Simulation summary

Nb$_{2}$Nd$_{4}$Na$_{2}$K$_{2}$O$_{13}$ (C2/c, #15); r2SCAN meta-GGA; electron effective mass for density of states calculations: 12 m_0; effective density of states in the conduction band at room temperature: 1e+21 per cm³; energy separation between the two lowest conduction bands: 0.00 eV; m$_{h}$*: 4.0 m_0; hole density-of-states effective mass: 6.0 m_0; valence band effective density of states N$_{v}$ at room temperature: 3.7e+20 per cm³
TiSrO$_{3}$ (P4mm, #99); r2SCAN meta-GGA; electron effective mass for density of states calculations: 1.2 m_0; effective density of states in the conduction band at room temperature: 3.1e+19 per cm³; energy separation between the two lowest conduction bands: 0.04 eV; m$_{h}$*: 1.7 m_0; hole density-of-states effective mass: 3.0 m_0; valence band effective density of states N$_{v}$ at room temperature: 1.3e+20 per cm³
K2CeTbTe4 (P2/m); r2SCAN+rVV10; electron effective mass for density of states calculations: 9.6 m_0; effective density of states in the conduction band at room temperature: 7.5e+20 per cm³; energy of the next same-spin conduction band above the lowest conduction band: 0.00 eV; hole density-of-states effective mass: 25 m_0; valence band effective density of states N$_{v}$ at room temperature: 3.2e+21 per cm³; E(VB) − E(VB−1) in the spin channel of the valence-band maximum: 0.74 eV
Ga$_{2}$SrTe$_{4}$ (I422, #97); r2SCAN+rVV10; electron effective mass for density of states calculations: 0.22 m_0; effective density of states in the conduction band at room temperature: 2.5e+18 per cm³; energy separation between the two lowest conduction bands: 2.36 eV; m$_{h}$*: 0.40 m_0; hole density-of-states effective mass: 0.66 m_0; valence band effective density of states N$_{v}$ at room temperature: 1.3e+19 per cm³
WLiO$_{3}$ (C2/m, #12); r2SCAN+U; electron effective mass for density of states calculations: 13 m_0; effective density of states in the conduction band at room temperature: 1.2e+21 per cm³; energy separation between the two lowest conduction bands: 0.60 eV; m$_{h}$*: 2.3 m_0; hole density-of-states effective mass: 2.8 m_0; valence band effective density of states N$_{v}$ at room temperature: 1.1e+20 per cm³
C$_{18}$H$_{20}$N$_{6}$O$_{10}$ (C2, #5); r2SCAN+rVV10; electron effective mass for density of states calculations: 6.7 m_0; effective density of states in the conduction band at room temperature: 4.4e+20 per cm³; energy separation between the two lowest conduction bands: 0.01 eV; m$_{h}$*: 2.5 m_0; hole density-of-states effective mass: 3.4 m_0; valence band effective density of states N$_{v}$ at room temperature: 1.6e+20 per cm³
Ca$_{2}$GeSe$_{3}$ (Immm, #71); r2SCAN+rVV10; electron effective mass for density of states calculations: 1.0 m_0; effective density of states in the conduction band at room temperature: 2.5e+19 per cm³; energy separation between the two lowest conduction bands: 1.61 eV; m$_{h}$*: 0.41 m_0; hole density-of-states effective mass: 2.8 m_0; valence band effective density of states N$_{v}$ at room temperature: 1.2e+20 per cm³
KSrI2Br (Cmcm); r2SCAN+rVV10; electron effective mass for density of states calculations: 0.70 m_0; effective density of states in the conduction band at room temperature: 1.5e+19 per cm³; energy separation between the two lowest conduction bands: 0.17 eV; m$_{h}$*: 1.9 m_0; hole density-of-states effective mass: 1.7 m_0; valence band effective density of states N$_{v}$ at room temperature: 5.5e+19 per cm³
CuAm$_{2}$S$_{2}$O$_{14}$Te$_{2}$ (P$\bar{1}$, #2); r2SCAN meta-GGA; electron effective mass for density of states calculations: 14 m_0; effective density of states in the conduction band at room temperature: 1.3e+21 per cm³; energy of the next same-spin conduction band above the lowest conduction band: 0.00 eV; energy distance to the bottom of the conduction band of opposite spin: 2.40 eV; m$_{h}$*: 40 m_0; hole density-of-states effective mass: 10 m_0
FrNH$_{2}$ (P2$_{1}$/m, #11); r2SCAN meta-GGA; electron effective mass for density of states calculations: 0.33 m_0; effective density of states in the conduction band at room temperature: 4.8e+18 per cm³; energy separation between the two lowest conduction bands: 1.28 eV; m$_{h}$*: 1.8 m_0; hole density-of-states effective mass: 1.9 m_0; valence band effective density of states N$_{v}$ at room temperature: 6.8e+19 per cm³
VOF$_{3}$ (P4$_{1}$, #76); r2SCAN meta-GGA; electron effective mass for density of states calculations: 45 m_0; effective density of states in the conduction band at room temperature: 7.5e+21 per cm³; energy separation between the two lowest conduction bands: 0.00 eV; m$_{h}$*: 7.5 m_0; hole density-of-states effective mass: 6.4 m_0; valence band effective density of states N$_{v}$ at room temperature: 4e+20 per cm³
ZnBa$_{2}$S$_{3}$ (Pnma, #62); r2SCAN+rVV10; electron effective mass for density of states calculations: 0.67 m_0; effective density of states in the conduction band at room temperature: 1.4e+19 per cm³; energy separation between the two lowest conduction bands: 0.22 eV; m$_{h}$*: 1.5 m_0; hole density-of-states effective mass: 1.9 m_0; valence band effective density of states N$_{v}$ at room temperature: 6.4e+19 per cm³
Sc$_{2}$S$_{3}$ (C2/c, #15); r2SCAN meta-GGA; electron effective mass for density of states calculations: 0.63 m_0; effective density of states in the conduction band at room temperature: 1.3e+19 per cm³; energy separation between the two lowest conduction bands: 0.98 eV; m$_{h}$*: 0.58 m_0; hole density-of-states effective mass: 0.64 m_0; valence band effective density of states N$_{v}$ at room temperature: 1.3e+19 per cm³
rhombohedral CeGaI$_{6}$In$_{2}$ (R3, #146); r2SCAN+U; electron effective mass for density of states calculations: 17 m_0; effective density of states in the conduction band at room temperature: 1.8e+21 per cm³; energy of the next same-spin conduction band above the lowest conduction band: 0.00 eV; energy distance to the bottom of the conduction band of opposite spin: 0.89 eV; m$_{h}$*: 1.2 m_0; hole density-of-states effective mass: 0.98 m_0
Ra$_{2}$NpO$_{10}$P$_{2}$ (C2/m, #12); r2SCAN meta-GGA; electron effective mass for density of states calculations: 14 m_0; effective density of states in the conduction band at room temperature: 1.3e+21 per cm³; energy of the next same-spin conduction band above the lowest conduction band: 0.00 eV; energy distance to the bottom of the conduction band of opposite spin: 0.28 eV; hole density-of-states effective mass: 26 m_0; valence band effective density of states N$_{v}$ at room temperature: 3.3e+21 per cm³
Ce$_{2}$H$_{2}$I$_{3}$Cl (P3m1, #156); r2SCAN+rVV10; electron effective mass for density of states calculations: 13 m_0; effective density of states in the conduction band at room temperature: 1.1e+21 per cm³; energy of the next same-spin conduction band above the lowest conduction band: 0.05 eV; hole density-of-states effective mass: 14 m_0; valence band effective density of states N$_{v}$ at room temperature: 1.3e+21 per cm³; E(VB) − E(VB−1) in the spin channel of the valence-band maximum: 0.18 eV
Co4B6O13 (I-43m); r2SCAN+U; electron effective mass for density of states calculations: 3.9 m_0; effective density of states in the conduction band at room temperature: 1.9e+20 per cm³; energy of the next same-spin conduction band above the lowest conduction band: 0.08 eV; m$_{h}$*: 13 m_0; hole density-of-states effective mass: 17 m_0; valence band effective density of states N$_{v}$ at room temperature: 1.7e+21 per cm³
Magnéli phase Ti$_{7}$O$_{13}$; r2SCAN+U; electron effective mass for density of states calculations: 2.2 m_0; effective density of states in the conduction band at room temperature: 7.9e+19 per cm³; energy of the next same-spin conduction band above the lowest conduction band: 0.03 eV; energy distance to the bottom of the conduction band of opposite spin: 0.06 eV; m$_{h}$*: 3.8 m_0; hole density-of-states effective mass: 4.9 m_0
HfBa$_{6}$O$_{8}$ (Fm$\bar{3}$m, #225); r2SCAN meta-GGA; electron effective mass for density of states calculations: 0.62 m_0; effective density of states in the conduction band at room temperature: 1.2e+19 per cm³; energy separation between the two lowest conduction bands: 0.27 eV; m$_{h}$*: 1.8 m_0; hole density-of-states effective mass: 4.4 m_0; valence band effective density of states N$_{v}$ at room temperature: 2.3e+20 per cm³
U$_{2}$P$_{3}$O$_{12}$ (Cc, #9); r2SCAN+U; electron effective mass for density of states calculations: 10 m_0; effective density of states in the conduction band at room temperature: 7.9e+20 per cm³; energy of the next same-spin conduction band above the lowest conduction band: 0.00 eV; energy distance to the bottom of the conduction band of opposite spin: 0.26 eV; m$_{h}$*: 21 m_0; hole density-of-states effective mass: 7.0 m_0
Rb2ZnAsH (P21/m); r2SCAN+rVV10; electron effective mass for density of states calculations: 0.68 m_0; effective density of states in the conduction band at room temperature: 1.4e+19 per cm³; energy separation between the two lowest conduction bands: 0.34 eV; m$_{h}$*: 1.7 m_0; hole density-of-states effective mass: 6.7 m_0; valence band effective density of states N$_{v}$ at room temperature: 4.3e+20 per cm³
U$_{3}$O$_{7}$F (Amm2, #38); r2SCAN+U; electron effective mass for density of states calculations: 9.0 m_0; effective density of states in the conduction band at room temperature: 6.8e+20 per cm³; energy of the next same-spin conduction band above the lowest conduction band: 0.01 eV; hole density-of-states effective mass: 28 m_0; valence band effective density of states N$_{v}$ at room temperature: 3.8e+21 per cm³; E(VB) − E(VB−1) in the spin channel of the valence-band maximum: 0.13 eV
Zn(H$_{2}$PO$_{2}$)$_{2}$·H$_{2}$O (P2$_{1}$/c, #14); r2SCAN meta-GGA; electron effective mass for density of states calculations: 1.8 m_0; effective density of states in the conduction band at room temperature: 6e+19 per cm³; energy separation between the two lowest conduction bands: 0.25 eV; m$_{h}$*: 2.9 m_0; hole density-of-states effective mass: 4.7 m_0; valence band effective density of states N$_{v}$ at room temperature: 2.5e+20 per cm³
Cs$_{2}$LiLaB$_{2}$O$_{6}$ (Pbcm, #57); r2SCAN meta-GGA; electron effective mass for density of states calculations: 1.1 m_0; effective density of states in the conduction band at room temperature: 2.8e+19 per cm³; energy separation between the two lowest conduction bands: 0.04 eV; m$_{h}$*: 3.2 m_0; hole density-of-states effective mass: 3.5 m_0; valence band effective density of states N$_{v}$ at room temperature: 1.6e+20 per cm³